DFT results

formula	symmetry	method	result
SrPdWO6	P312	r²SCAN	m* of holes parallel to the (001) plane 1.6 m_e; effective hole mass along the crystallographic c axis 2.9 m_e
orthorhombic K6H4S	Cmcm, no. 63	r²SCAN+rVV10	mh* (∥ a) 0.73 m_e
rhombohedral K3Rh3NpS8	R-3m, no. 166	r²SCAN	m* of holes parallel to the (001) plane 7.0 m_e; effective hole mass along the crystallographic c axis 21 m_e
monoclinic LiAc2BiO6	P21/c, no. 14	r²SCAN	mh* along b 1.4 m_e; m* of holes at 17° from the normal to (100) 1.9 m_e; m* of holes at 17° from the c-axis 2.9 m_e
IrSbAs	P21/c	r²SCAN	m* of holes at 7° from the c-axis 0.23 m_e; mh* along b 0.41 m_e; m* of holes at 7° from the normal to (100) 1.1 m_e
Fr6Co2O5	Cm	r²SCAN+U+rVV10	m* of holes at 5° from the c-axis 40 m_e
trigonal LiZnAcF6	P312, no. 149	r²SCAN	m* of holes parallel to the (001) plane 14 m_e; effective hole mass along the crystallographic c axis 6.7 m_e
triclinic SrS2O7	P-1, no. 2	r²SCAN	valence-band hole effective mass at an angle of 8° to a 15 m_e; mh* at 11° from [11−1] 29 m_e
monoclinic Ba2AgWO6	C2/m, no. 12	r²SCAN	m* of holes at 2° from the c-axis 1.0 m_e; mh* along b 1.4 m_e; m* of holes at 2° from the normal to (100) 2.7 m_e
triclinic C7H5BrO3	P-1, no. 2	r²SCAN+rVV10	mh* at 3° from [10−1] 4.7 m_e; mh* (10° from b) 20 m_e
CsPH2Cl8	P-1	r²SCAN+rVV10	m* of holes at 5° from the normal to (100) 5.7 m_e; effective hole mass along the crystallographic c axis 8.8 m_e; hole effective mass perpendicular to the ac plane 31 m_e
rhombohedral Ag2AuInBr6	R3, no. 146	r²SCAN+rVV10	m* of holes parallel to the (001) plane 0.85 m_e; effective hole mass along the crystallographic c axis 9.1 m_e
monoclinic Na3ReCl7	Cm, no. 8	r²SCAN+rVV10	mh* along b 34 m_e
tetragonal CdSb2	I4122, no. 98	r²SCAN+rVV10	m* of holes parallel to the (001) plane 0.38 m_e; effective hole mass along the crystallographic c axis 0.23 m_e
rhombohedral RbNa2NpBr6	R3, no. 146	r²SCAN+rVV10	effective hole mass along the crystallographic c axis 39 m_e
monoclinic VS2Cl2	C2/m, no. 12	r²SCAN+rVV10	mh* along b 4.4 m_e; hole effective mass perpendicular to the bc plane 6.0 m_e; effective hole mass along the crystallographic c axis 15 m_e
tetragonal BeGa2Te4	I-4, no. 82	r²SCAN+rVV10	m* of holes parallel to the (001) plane 0.40 m_e; effective hole mass along the crystallographic c axis 0.51 m_e
trigonal Ta3TeI4Cl3	P3m1, no. 156	r²SCAN+rVV10	m* of holes parallel to the (001) plane 9.3 m_e; effective hole mass along the crystallographic c axis 10 m_e
rhombohedral CaNi4O8	R-3m, no. 166	r²SCAN+U	m* of holes parallel to the (001) plane 2.4 m_e; effective hole mass along the crystallographic c axis 46 m_e
tetragonal Fr2CuMnCl6	I4/mmm, no. 139	r²SCAN+U+rVV10	m* of holes parallel to the (001) plane 1.7 m_e; effective hole mass along the crystallographic c axis 0.52 m_e
Zn2MnSiO6	P21	r²SCAN+U	mh* along b 3.6 m_e; effective hole mass along the crystallographic c axis 10 m_e
tetragonal CsH4F5	I41/a, no. 88	r²SCAN	m* of holes parallel to the (001) plane 27 m_e
TaWSe4	Pm	r²SCAN+rVV10	valence-band hole effective mass at an angle of 2° to a 0.54 m_e; mh* along b 1.3 m_e; hole effective mass at 2° from the c* axis 5.3 m_e
orthorhombic KAsO3	P212121, no. 19	r²SCAN	mh* along b 6.8 m_e; mh* (∥ a) 7.8 m_e; effective hole mass along the crystallographic c axis 26 m_e
triclinic C20H15N2OP	P-1, no. 2	r²SCAN+rVV10	mh* (10° from b) 5.6 m_e
monoclinic BaSr2(BO3)2	C2/m, no. 12	r²SCAN	mh* along b 1.0 m_e; hole effective mass perpendicular to the bc plane 1.4 m_e; effective hole mass along the crystallographic c axis 9.8 m_e
orthorhombic Cs3V4O8(TeO3)2Cl	Pnnm, no. 58	r²SCAN+U	effective hole mass along the crystallographic c axis 6.8 m_e
Na5PS4Cl2	Amm2	r²SCAN	mh* along b 0.78 m_e; effective hole mass along the crystallographic c axis 2.7 m_e; mh* (∥ a) 31 m_e
trigonal Cs2KI3	P-3m1, no. 164	r²SCAN+rVV10	m* of holes parallel to the (001) plane 3.2 m_e; effective hole mass along the crystallographic c axis 3.9 m_e
monoclinic CsCeGeSe4	P21, no. 4	r²SCAN+rVV10	mh* along b 34 m_e
orthorhombic TlPaWO6	Imma, no. 74	r²SCAN	mh* along b 1.3 m_e; mh* (∥ a) 2.2 m_e; effective hole mass along the crystallographic c axis 8.9 m_e
Rb2ReCl4F2	C2/m	r²SCAN+rVV10	mh* (∥ a) 3.4 m_e; mh* along b 8.8 m_e